Computed values

a ScNi2/AlGaN2(000-1) Schottky junction was studied in r2SCAN with HSE06 band edges (remark: this method failed its lab check), where its barrier height ΦBn equals 1.40 eV and its barrier height ΦBp equals 2.78 eV.
SiC(110) (zinc blende structure) with a Cu3Au(111) overlayer was studied in r2SCAN+rVV10 with HSE06 band edges, where its barrier height ΦBn equals 0.73 eV.
Within HSE06 hybrid DFT, substitutional C on the N site at the HfN(111)/GaN(0001) interface (2.85×10¹⁴ per cm²) (remark: the cell has a built-in field; a lone dopant may differ; an idealized interface; the same calculation in r2SCAN failed its lab check on Si and Ge) is found to have a Schottky barrier height for electrons, φBn of 0.84 eV and a p-type Schottky barrier height of 2.36 eV.
a Bi/α-Ga2O3(0001) Schottky junction was studied in r2SCAN with HSE06 band edges (remark: this method failed its lab check), where its barrier height ΦBn equals 2.66 eV and its barrier height ΦBp equals 1.96 eV.
Within r2SCAN with HSE06 band edges, Fe3Si on InGaP2(001) (remark: this method failed a lab check: a barrier's change between two contacts on one III–V crystal; this method failed a lab check: a barrier's change between two nitrides or other such compounds on Si or Ge) is found to have a barrier height ΦBn of 0.61 eV and a barrier height ΦBp of 1.12 eV.
Nb3Ge on CdZnTe2(110) was studied in r2SCAN with HSE06 band edges (remark: this method failed its lab check), where its barrier height ΦBn equals 0.53 eV and its barrier height ΦBp equals 0.94 eV.
Within r2SCAN with HSE06 band edges, a Ni2Si/Si(111) Schottky junction, with Bi segregation (remark: this method failed its lab check) is found to have a barrier height ΦBn of 0.00 eV and a barrier height ΦBp of 1.12 eV.
a TiSi2(021) [Cmcm] contact to cubic CdSe(110) was studied in r2SCAN+rVV10 with HSE06 band edges (remark: this method failed a lab check: a barrier's change between two metals on one substrate), where its barrier height ΦBn equals -0.27 eV and its barrier height ΦBp equals 1.66 eV.
Within r2SCAN with HSE06 band edges, a NbGa3/ZnO(10-10) Schottky junction (remark: this method failed its lab check) is found to have a barrier height ΦBn of -0.09 eV and a barrier height ΦBp of 2.59 eV.
Within r2SCAN with HSE06 band edges, a Sr5Si3/Si(001) Schottky junction, with In segregation (remark: this method failed its lab check) is found to have a barrier height ΦBn of 0.37 eV and a barrier height ΦBp of 0.75 eV.
a TaB(010) contact to tetragonal PbTiO3(100) was studied in r2SCAN+rVV10 with HSE06 band edges (remark: this method failed a lab check: a barrier's change between two metals on one substrate), where its barrier height ΦBn equals 0.31 eV and its barrier height ΦBp equals 2.55 eV.
Within r2SCAN+rVV10 with HSE06 band edges, a Zr3Al3C5(0001) contact to CaNb2O6(100) (remark: this method failed a lab check: a barrier's change between two metals on one substrate) is found to have a barrier height ΦBn of 0.92 eV and a barrier height ΦBp of 4.37 eV.